r2SCAN predicts that the (010) AlInN<sub>2</sub> surface (Pmc2<sub>1</sub>) (terminated by InN over Al) has an outer atoms move out from slab middle (N) of -0.01 Å and an outer atoms move out from slab middle (In) of -0.22 Å.